First-principles data

the reaction NH3* → NH2* + H* on Si-terminated TaSi2(10-12) by harmonic transition-state theory on r2SCAN+rVV10//rev-vdW-DF2 (remark: the same calculation in rev-vdW-DF2 missed its lab check on barriers) -> log10 of the forward rate constant in s⁻¹ (200 °C) 3.8, log10 of the forward rate constant in s⁻¹ (300 °C) 5.3, log10 of the forward rate constant in s⁻¹ (400 °C) 6.5, log10 of the backward rate constant in s⁻¹ (300 °C, per site at unit coverages) -2.5, log10 of the reaction probability per collision from the gas (300 °C) -2.9
the reaction NH* → H* + N* on Si-terminated TiSi(210) (axes b < c < a) by harmonic transition-state theory on r2SCAN+rVV10//rev-vdW-DF2 (remark: the same calculation in rev-vdW-DF2 missed its lab check on barriers) -> log10 of the forward rate constant in s⁻¹ (200 °C) -2.7, log10 of the forward rate constant in s⁻¹ (300 °C) 0.1, log10 of the forward rate constant in s⁻¹ (400 °C) 2.1, log10 of the backward rate constant in s⁻¹ (300 °C, per site at unit coverages) 2.5
CH3C(CH2)(CH3)N* → CH3C(CH2)CH3* + N* on the Si-terminated tetragonal MoSi2(112) surface by harmonic transition-state theory on optB88-vdW//rev-vdW-DF2 (remark: the same calculation in rev-vdW-DF2 missed its lab check on barriers; the surface itself rearranges) -> log10 of the forward rate constant in s⁻¹ (200 °C) 6.6, log10 of the forward rate constant in s⁻¹ (300 °C) 7.9, log10 of the forward rate constant in s⁻¹ (400 °C) 8.8, log10 of the backward rate constant in s⁻¹ (300 °C, per site at unit coverages) 8.3
reaction Al(N(CH3)2)2(CH3O)* → Al(N(CH3)2)(CH3O)* + N(CH3)2* on Al-terminated Al3Ta(110) by harmonic transition-state theory on r2SCAN+rVV10//rev-vdW-DF2 (remark: the same calculation in rev-vdW-DF2 missed its lab check on barriers) -> log10 of the forward rate constant in s⁻¹ (200 °C) 3.9, log10 of the forward rate constant in s⁻¹ (300 °C) 5.7, log10 of the forward rate constant in s⁻¹ (400 °C) 7.0, log10 of the backward rate constant in s⁻¹ (300 °C, per site at unit coverages) 10.0, log10 of the reaction probability per collision from the gas (300 °C) 0.0
the reaction Ru(acac)3* → Ru(CH3C(O)CHC(CH2)O)(acac)2* + H* on Ru(0001) precovered with 3.8 NH per nm², 1.59 nm² cell, acac: acetylacetonate by harmonic transition-state theory on rev-vdW-DF2 (remark: this method missed its lab check on clean surfaces' barriers; may be too fast, as any rise to the separated fragments isn't counted) -> log10 of the forward rate constant in s⁻¹ (200 °C) 13.0, log10 of the forward rate constant in s⁻¹ (300 °C) 13.1, log10 of the forward rate constant in s⁻¹ (400 °C) 13.1
CH2CHCH2 dissociation into CH2CH and CH2 on the Ni-terminated (100) surface of δ-Ni2Si (lattice axes b < a < c) by harmonic transition-state theory on rev-vdW-DF2 (remark: this method missed its lab check on barriers) -> log10 of the forward rate constant in s⁻¹ (200 °C) 0.1, log10 of the forward rate constant in s⁻¹ (300 °C) 2.2, log10 of the forward rate constant in s⁻¹ (400 °C) 3.8, log10 of the backward rate constant in s⁻¹ (300 °C, per site at unit coverages) 9.5
decomposition of chemisorbed or physisorbed CH3NC(CH3)NCH to surface-bound CH3NC(CH3)NC and H on Co/Si-terminated CoSi(100) by harmonic transition-state theory on r2SCAN+rVV10//rev-vdW-DF2 (remark: the same calculation in rev-vdW-DF2 missed its lab check on barriers; the saddle has no imaginary mode on a rigid slab; a much lower path may exist; the slab's lower magnetic state isn't used) -> log10 of the forward rate constant in s⁻¹ (200 °C) 2.3, log10 of the forward rate constant in s⁻¹ (300 °C) 4.1, log10 of the forward rate constant in s⁻¹ (400 °C) 5.5, log10 of the backward rate constant in s⁻¹ (300 °C, per site at unit coverages) 7.9
elementary step RuCl2* → RuCl* + Cl* on the Ru/Si-terminated (110) surface of RuSi in the CsCl structure type by harmonic transition-state theory on optB88-vdW//rev-vdW-DF2 (remark: the same calculation in rev-vdW-DF2 missed its lab check on barriers) -> log10 of the forward rate constant in s⁻¹ (200 °C) 3.7, log10 of the forward rate constant in s⁻¹ (300 °C) 5.4, log10 of the forward rate constant in s⁻¹ (400 °C) 6.6, log10 of the backward rate constant in s⁻¹ (300 °C, per site at unit coverages) 9.1